First-principles data

Compound; Symmetry; Case; Theory; Remark; Result
Al4P2AsSb; I-4, #82; -; PBEsol; without LO-TO splitting; highest Γ-point phonon frequency 420 cm^-1
Mg3Sb2; P-3m1; +0.5% uniaxial strain along [0001]; GLLB-SC; -; calculated E_g (direct) 2.046 eV
Pd5Sn; C2/m, #12; -; MS1; -; density of states N(E) averaged over approximately E_F ± 0.2 eV 0.589 states/eV per atom
SnTe2 (tin ditelluride); P63/mmc, #194; -; rVV10; -; calculated band gap 0.00 eV
WMo2S5Te; P3m1, #156; biaxial ε_∥ = +1%, (0001) plane; SevenNet-l3i5+D3(BJ) (machine-learned potential); -; cell volume per atom 18.5 Å³ per atom
SrIn2S4 (strontium thioindate); I422, #97; -; AM05; -; calculated band gap 2.16 eV
CsKMg2SbAs; Imm2, #44; -; PBEsol; -; "hole effective mass (harmonic mean over directions) 0.530 mₑ; Hill-averaged shear modulus G_H 12.77 GPa; Hill-averaged Young's modulus 31.47 GPa; maximum zone-centre phonon frequency ω_max of the modelled cell 290.8 cm^-1; ΔH_mix relative to CsKMg2Sb2 (P4mm) and CsKMg2As2 (P4mm) 8.707 meV/atom; isotropic Poisson ratio (VRH) 0.232"
TaP (tantalum monophosphide); I41md, #109; -3.6% [001] uniaxial strain, lateral dimensions fixed; revTPSS; -; "strain energy 20.59 meV/atom; applied uniaxial stress (σ > 0 for tension) -12.27 GPa"
BaAg2SnS4; I222, #23; under uniaxial strain of -2.4% in the [010] direction; PBEsol; -; "strain energy 1.345 meV/atom; applied uniaxial stress (σ > 0 for tension) -0.750 GPa"
Li2AlIrO4; P2/m, #10; -; N12; doubtful; hole effective mass (harmonic mean over directions) 3.007 mₑ
Sn2GeSi5; P3m1, #156; biaxial ε_∥ = -0.8%, (0001) plane; PBEsol; -; minimum optical phonon frequency ω_min at the Γ point (imaginary modes negative) 44.31 cm^-1
CsAgC2; P4/mmm, #123; -; SevenNet-l3i5 (machine-learned potential); -; "Hill-averaged shear modulus G_H 13.83 GPa; Hill-averaged Young's modulus 35.59 GPa; elastic tensor component C11 31.85 GPa; elastic tensor component C12 14.35 GPa; elastic tensor component C13 2.35 GPa; elastic tensor component C33 208.2 GPa"
Ca2AuP; Fm-3m, #225; -; PET-OMAD-S (machine-learned potential); -; "longitudinal wave velocity of the polycrystalline aggregate 4.148 km/s; aggregate shear-wave velocity V_S 2.342 km/s; elastic-constant Debye temperature T_D 277.4 K"
Bi3S3O2; I4/mmm, #139; -; HISS; -; calculated band gap 1.11 eV
RbCdIrBr4Cl2; C2, #5; -; HSE06; -; "density 4.303 g cm⁻³; mean NN distance 2.550 Å; a 6.711 Å; b lattice parameter 11.90 Å; cell length c 7.554 Å; conventional unit-cell parameter β 93.33 °"
CaAuAgGe2; I-4m2; -; r²SCAN; -; "density 8.007 g cm⁻³; mean NN distance 2.679 Å; a 4.367 Å; cell length c 10.66 Å; average nearest-neighbor distance at the 4-coordinate Ag site 2.626 Å"